DFT (r2SCAN) run on RbIn2TlSe4 [P-6m2, #187] finished: hole mass (harmonic mean over directions) = 0.788 m_e
r2SCAN+D3(BJ) run on C7H5P [Pc, #7], +0.5% uniaxial strain parallel to [010] (remark: doubtful) finished: hole mass (harmonic mean over directions) = 2.558 m_e
r2SCAN+rVV10 run on C2H4O2SSe [Pc] finished: hole mass (harmonic mean over directions) = 1.688 m_e
SG4 run on POF [P21, #4], +2.4% uniaxial strain parallel to [001] (remark: doubtful) finished: hole mass (harmonic mean over directions) = 1.302 m_e
DFT (r2SCAN) run on α-cristobalite germanium oxide [P41212, #92] finished: hole mass (harmonic mean over directions) = 2.640 m_e
DFT (PBEsol) run on Cd4SnSe5 [I-4, #82], using the Cd4ZnSe5 cell parameters finished: hole mass (harmonic mean over directions) = 2.478 m_e
PBEsol+D3(BJ) run on CdHg3Mg4S2Se6 [Cm, #8], +1% uniaxial strain parallel to [010] finished: hole mass (harmonic mean over directions) = 0.238 m_e
r2SCAN+D3(BJ) run on PbZnTe2 [R3m, #160], biaxial ε∥ = +2%, (0001) plane finished: hole mass (harmonic mean over directions) = 0.410 m_e, energy relative to the unstrained cell = 5.575 meV/atom, mean in-plane stress, positive in tension = 1.187 GPa